Computed values

HfNbV2C4 [P2/m], on the lattice of HfNbTi2C4 | DFT (PBEsol) | DOS within ~0.2 eV of E_F: 0.482 states/eV per atom
Mg3Cu2ZnO6 [Pm] | rVV10 | net magnetization: 0.00 μB/atom
Na3LiSr2O4 [Cm], biaxially strained by -2% in the (100) plane | MACE-MPA-0+D3(BJ) (machine-learned potential) | atomic volume: 14.2 Å³ per atom
Te4AsP3I4 [P3m1] | rVV10 | orientationally averaged effective hole mass (harmonic average): 0.367 mₑ | VRH shear modulus G: 16.78 GPa | isotropic Young's modulus in the Voigt–Reuss–Hill (VRH) scheme: 42.37 GPa | elastic stiffness constant C11: 69.26 GPa | elastic stiffness constant C12: 20.09 GPa | elastic stiffness constant C13: 16.40 GPa
Hf4PtZn [P4/mmm] | DFT (PBEsol) | resistivity–mean free path product in the basal plane: 12.87 10⁻¹⁶ Ω m² | ρλ along the c-axis: 18.17 10⁻¹⁶ Ω m² | Poisson's ratio ν_H in the Hill approximation: 0.317 | v_L (polycrystal): 3.880 km s⁻¹ | transverse wave speed c_T in a polycrystalline solid: 2.010 km s⁻¹ | Debye temperature from elastic constants: 251.3 K
Zr2TaMo3 [P2/m] | DFT (r2SCAN) | total EPC strength λ: 1.048 | mean free path l_e of conduction electrons at 300 K: 2.970 nm
AlTaO4 [Cmmm] | DFT (LDA) | lowest ω_opt(Γ) (< 0 if imaginary): 115.8 cm^-1
CaReBr5Cl [P1], on the lattice of CaMnBr5Cl | rVV10 (remark: without LO-TO splitting) | highest phonon wavenumber at q = 0 (without LO–TO splitting): 278 cm^-1
In2AlAs3 [C222_1] | DFT (LDA) | computed minimum direct band gap: 0.180 eV
NiAuIn [Imma] | HISS | DOS within ~0.2 eV of E_F: 0.328 states/eV per atom
TiO2(B) | DFT (r2SCAN) | VRH shear modulus G: 67.99 GPa | isotropic Young's modulus in the Voigt–Reuss–Hill (VRH) scheme: 183.2 GPa | ΔE vs. anatase: 4.46 meV/atom | Poisson's ratio ν_H in the Hill approximation: 0.347 | v_L (polycrystal): 8.857 km s⁻¹; vs lab value: TiO2 (phase not stated): shear modulus = 113.54 GPa (single crystal, 298 K), Poisson's ratio = 0.28 (polycrystal, 298 K); TiO2 (rutile, P42/mnm): longitudinal speed of sound = 9.21 km/s (isotropic polycrystalline average); TiO2 (tetragonal): Young's modulus = 287 GPa (293 K, polycrystal average from single-crystal data)
ZrNb2ReS8 [P3m1] | HISS | computed band gap: 0.00 eV
Mg8In [I4/mmm] | DFT (PBEsol) | incompressibility: 40 GPa
NaAgF6 [R-3], [1-100] axis strained uniaxially by +1% | DFT (r2SCAN) (remark: doubtful: two programs disagree under PBEsol) | atomic volume: 13.9 Å³ per atom
SrMn2As2 [I4/mmm], at 0.5 GPa | DFT (PBEsol) (remark: without LO-TO splitting) | highest phonon wavenumber at q = 0 (without LO–TO splitting): 263 cm^-1
SiGeN2 [Pmn21] | vdW-DF2 | computed band gap: 1.52 eV